Computed values

Within LAK ΔSCF on r2SCAN geometries, Ga2O3 in the amorphous phase (quenched sample no. 7, free of defects) (remark: such values missed their lab check; a learned potential made the glass) is found to have a Δ(ΔBE) vs. crystalline β-Ga2O3 (mean O 1s BE minus mean Ga 2p BE) of -0.07 eV.
amorphous Ga-Zn oxide (Ga:Zn = 1:5) (defect-free, quenched sample 4) was studied in r2SCAN ΔSCF (remark: such values missed their lab check; a learned potential made the glass), where its Δ(ΔBE) vs. crystalline β-Ga2O3 (mean O 1s BE minus mean Ga 2p BE) equals -0.17 eV and its change in the mean O 1s − Zn 2p binding energy difference relative to crystalline ZnO equals -0.28 eV.